DFT results

r2SCAN on r2SCAN+rVV10 geometries predicts that a C atom (in C9H9O3Ru; bonded to 3 C and Ru) of the adsorbed product of the step Ru(dmbd)(CO)3 → C9H9O3Ru* + H* (Ru(dmbd)(CO)3 dissociates at a C-H bond of one of the diene's methyls; dmbd = 2,3-dimethylbutadiene) on pristine Ru(0001) (coverage 0.99 per nm²) (remark: the product may have lower forms) has a Bader effective charge of carbon in the ground state of -0.17 e, a Bader atomic charge q(C) in the core-hole final state, hole charge counted of -1.17 e and a Bader electrons gained by the adsorbate upon core-hole creation (overestimates the charge transfer) of 0.79.

r2SCAN on r2SCAN+rVV10 geometries gives a C atom (in C3H7Cl2Si; bonded to 2 H and 2 C) of the adsorbed product of the step N-H* + Si(nPr)Cl3 → N-Si(nPr)Cl2* + HCl on (0001) face of beta-Si3N4 bearing 6.0 NH2 and 6.0 NH species per square nanometre (coverage 0.67 per nm²) (remark: the product may have lower forms) a Bader effective charge of carbon in the ground state of 0.03 e, a Bader atomic charge q(C) in the core-hole final state, hole charge counted of -1.10 e and a Bader electrons gained by the adsorbate upon core-hole creation (overestimates the charge transfer) of 0.09.

r2SCAN on r2SCAN+rVV10 geometries predicts that a C atom (bonded to 3 H and C) of gaseous propionic acid (EtCOOH) (isolated molecule) has a Bader effective charge of carbon in the ground state of 0.05 e and a Bader atomic charge q(C) in the core-hole final state, hole charge counted of -1.12 e.

r2SCAN on r2SCAN+rVV10 geometries gives a C atom (in a molecule with no bond to the surface; bonded to 3 H and Ga; C-Ga 1.98 Å; one of 2 alike) of intact adsorbed GaMe3 on amorphous SiO2 with 4.1 OH per nm² (coverage 0.69 per nm²) (remark: one small patch, and a learned potential made the glass; the surface is metastable, as it has a lower form) a Bader effective charge of carbon in the ground state of -0.32 e, a Bader atomic charge q(C) in the core-hole final state, hole charge counted of -1.21 e and a Bader electrons gained by the adsorbate upon core-hole creation (overestimates the charge transfer) of 0.08.

DFT-r2SCAN predicts that B on Si's site in 4H-SiC (P63mc) (4H polytype, charge -1, on the Si site with 4 C at 1.89 to 1.90 Å, atom: C with 1 B at 1.78 Å and 3 Si at 1.88 Å, 1.8 Å from the defect) has a ground-state partial charge on carbon from Bader analysis of -2.58 e and a shift in the QTAIM atomic charge of C from its value in the defect-free crystal of 0.15 e.

r2SCAN on r2SCAN+rVV10 geometries predicts that a C atom (bonded to 3 H and C) of intact adsorbed EtOH on bare m-HfO2(-111) surface (coverage 0.76 per nm²) has a Bader effective charge of carbon in the ground state of 0.04 e, a Bader atomic charge q(C) in the core-hole final state, hole charge counted of -1.08 e and a Bader electrons gained by the adsorbate upon core-hole creation (overestimates the charge transfer) of 0.10.

r2SCAN on r2SCAN+rVV10 geometries predicts that a C atom (bonded to H and 2 C, and to Al of the surface) of intact adsorbed MgCp2 on a-Al2O3 (7.2 OH/nm²) (coverage 0.90 per nm²) (remark: one small patch, and a learned potential made the glass; the surface is metastable, as it has a lower form; partly dissociated, with a bond stretched by over 18%; a bond of the surface opens) has a Bader effective charge of carbon in the ground state of -0.52 e, a Bader atomic charge q(C) in the core-hole final state, hole charge counted of -1.38 e and a Bader electrons gained by the adsorbate upon core-hole creation (overestimates the charge transfer) of 0.15.

r2SCAN on r2SCAN+rVV10 geometries gives a C atom (in C2H5O; bonded to 3 H and C) of reacted Si(OEt)4 (split into C6H15O3Si (on O and Zn) and C2H5O (on Zn)) on bare, unpassivated amorphous InGaZnO4 (coverage 0.86 per nm²) (remark: one small patch, and a learned potential made the glass; other products may be lower) a Bader effective charge of carbon in the ground state of -0.04 e, a Bader atomic charge q(C) in the core-hole final state, hole charge counted of -1.12 e and a Bader electrons gained by the adsorbate upon core-hole creation (overestimates the charge transfer) of 0.13.